| crystal | symmetry | system | method | remark | result |
|---|---|---|---|---|---|
| Ti₂TaSi₆ | C222, No. 21 | (001) slab, slab thickness = 6.5 Å | r²SCAN | - | mean nearest-neighbour (NN) spacing 2.588 Å; extent of the slab's atomic coordinates along the surface normal 4.438 Å; minimum nearest-neighbour distance 2.579 Å |
| LaCuRhGe2 | I-4m2 | (100) surface, 8.4 Å film | r²SCAN | - | mean nearest-neighbour (NN) spacing 2.533 Å; extent of the slab's atomic coordinates along the surface normal 6.790 Å; minimum nearest-neighbour distance 2.413 Å |
| NbCo₂Cu | Fm3̄m, No. 225 | (110) slab, slab thickness = 8.2 Å | r²SCAN | - | mean nearest-neighbour (NN) spacing 2.435 Å; extent of the slab's atomic coordinates along the surface normal 6.578 Å; minimum nearest-neighbour distance 2.418 Å |
| PtNiGa | C2/m, No. 12 | (110) slab, slab thickness = 10.2 Å | r²SCAN | - | mean nearest-neighbour (NN) spacing 2.486 Å; extent of the slab's atomic coordinates along the surface normal 9.097 Å; minimum nearest-neighbour distance 2.450 Å |
| Y6GaSb2 | P-62m | (10-10) surface, 7.1 Å film | r²SCAN | - | mean nearest-neighbour (NN) spacing 3.036 Å; extent of the slab's atomic coordinates along the surface normal 5.241 Å; minimum nearest-neighbour distance 2.964 Å |
| Sr3MgIn2 | - | (110) film, about 9 Å thick, with Sn for the outermost In | PBEsol | - | mean nearest-neighbour (NN) spacing 3.417 Å; distance between the outermost atomic planes 5.855 Å; separation between a replacement atom and the closest atom in the rest of the thin film 3.362 Å |
| Cr₂MnZnF₈ | C2/m, No. 12 | (100) slab, slab thickness = 10.2 Å | r²SCAN | not the ground state | mean nearest-neighbour (NN) spacing 1.980 Å; extent of the slab's atomic coordinates along the surface normal 9.142 Å; minimum nearest-neighbour distance 1.920 Å |
| La₂In | Pnma, No. 62 | (001) slab, slab thickness = 19.5 Å | PBEsol | - | mean nearest-neighbour (NN) spacing 3.234 Å; extent of the slab's atomic coordinates along the surface normal 17.86 Å; minimum nearest-neighbour distance 3.098 Å |
| Y₄PtZn₂Al | R3̄m, No. 166 | (112̄0) slab, slab thickness = 7.5 Å | r²SCAN | - | mean nearest-neighbour (NN) spacing 2.969 Å; extent of the slab's atomic coordinates along the surface normal 5.278 Å; minimum nearest-neighbour distance 2.774 Å |
| ZrSe₂I₂ | C2/m, No. 12 | isolated sheet, thickness 1 layer | HSE06+D3 | - | mean nearest-neighbour (NN) spacing 2.652 Å; distance between the outermost atomic planes 4.269 Å; a-axis length 7.317 Å; cell length b 12.75 Å |
| LaCoGe2 | - | (001) film, about 8 Å thick, with Fe for the outermost Co | PBEsol | - | mean nearest-neighbour (NN) spacing 2.562 Å; distance between the outermost atomic planes 6.599 Å; separation between a replacement atom and the closest atom in the rest of the thin film 2.382 Å |
| HgZn2S2Se | P3m1 | (11-20) surface, 6.0 Å film | HSE06 | - | mean nearest-neighbour (NN) spacing 2.347 Å; extent of the slab's atomic coordinates along the surface normal 4.499 Å; minimum nearest-neighbour distance 2.272 Å |